PET-OMAD-S (machine-learned potential) gives monoclinic Al4 As6 Ga1 In1 (space group Cm, No. 8) a shear modulus (Hill average) of 33.63 GPa, a Young's modulus (Hill average) of 85.75 GPa, a highest zone-centre vibration of the computed cell of 361.2 cm⁻¹, a Poisson's ratio (Hill average) of 0.275, a Vickers hardness (empirical estimate) of 5.078 GPa and a longitudinal speed of sound in a polycrystal of 5.001 km/s.

PET-OMat-S (machine-learned potential) predicts that triclinic As1 Bi2 La8 Sb3 Te2 (space group P-1, No. 2) has a shear modulus (Hill average) of 27.30 GPa, a Young's modulus (Hill average) of 69.71 GPa, a highest zone-centre vibration of the computed cell of 138.2 cm⁻¹, an energy of mixing from La4BiAs2Te and La4BiSb2Te in the P-1 structure of -1.028 meV/atom, a Poisson's ratio (Hill average) of 0.277 and a longitudinal speed of sound in a polycrystal of 3.642 km/s.